Simulation summary

[PET-OMat-S (machine-learned potential)] HfZrZn2Ga4 [I4/mmm], -0.5% (110) biaxial strain: strain energy = 0.553 meV/atom, mean in-plane normal stress in the tension-positive convention = -1.046 GPa
[DFT-LDA] ScCuS2 [R-3m]: electron effective mass m* = 0.61 m_e
[HSE06 hybrid DFT] La5RuSe4 [I4/m]: volume = 29 Å^3/atom
[HSE06 hybrid DFT] ThRhAs [F-43m]: energy at which optical absorption first reaches 10 per micrometre = 1.832 eV, power reflection coefficient at 589 nm = 52.83 %, RI at 589 nm = 5.586, extinction coefficient at 589 nm = 1.999, RI at 193 nm = 1.974, extinction coefficient at 193 nm = 2.785